| Formula | Symmetry | Method | Result |
|---|---|---|---|
| Rb<sub>2</sub>Nb<sub>3</sub>Cl<sub>9</sub> | C2/m | a photodiode's simulation (drift-diffusion, with HSE06's gap and AMSET on r2SCAN's bands) | bandwidth (BW) as a photodiode 0.01 GHz; bandwidth-efficiency product 0.01 GHz; photocurrent density at saturation 0.7 A/cm²; QE at 355 nm 94 % |
| orthorhombic Cr<sub>2</sub>Mo<sub>3</sub>O<sub>12</sub> | - | r2SCAN+U | atomic volume 16.1 A^3/atom |
| SrMn<sub>2</sub>P<sub>2</sub> | P-3m1 | r2SCAN meta-GGA | mass density 4.07 g cm⁻³; E<sub>coh</sub> 3.98 eV/atom |
| InSe<sub>3</sub> | P1 | AMSET without the carriers' screening of phonons (r2SCAN's bands fitted to HSE06's, with spin-orbit coupling) | AMSET electron drift mobility at T = 600 K 33 cm² V⁻¹ s⁻¹; n-type PF_max at 600 K calculated with AMSET 7.1 μW/(cm K²); n-type Seebeck coefficient S (10¹⁹ cm⁻³, 600 K, AMSET) -304 μV/K; peak dimensionless figure of merit for electron carriers at 600 K with an assumed phonon thermal conductivity κ<sub>ph</sub> 0.33; electron drift mobility along the second-best axis at T = 600 K from AMSET 25 cm² V⁻¹ s⁻¹; 1/τ<sub>POP</sub> (electrons, pure crystal, 600 K) 138.1 per ps |